Calculated properties

We ran r²SCAN+rVV10 on ordered Cs0.5Rb0.5Se [P-62m, no. 189] and found that its formation enthalpy is -1.1 eV per atom.

When CrCoGe [P6_3/mmc, no. 194] is calculated with PBE, the calculated VBM–CBM gap is 0.0 eV.

When LiCoF4 [Pnc2, no. 30] (element: Co) is calculated with PBEsol+U+V, the average Hubbard interaction ⟨U⟩ by the linear-response (LR) method is 5.66 eV, the mean extended Hubbard parameter V for metal–ligand pairs (linear response) is 1.05 eV and the d-orbital contribution to the valence band maximum from PBEsol+U+V is 18 %.

When UAs2 [Pnma, no. 62] is calculated with r2SCAN, the maximum local magnetic moment is 2.04 μ_B, the magnetisation μ0M is 0.36 T, the absolute spin polarisation at the Fermi level is 68 % and the energy of the lowest non-ferromagnetic order relative to the ferromagnetic state is 6 meV per magnetic atom. In experiments on UAs2 (P4/nmm), the ordered moment is 1.6 μB (for U, 4.2 K).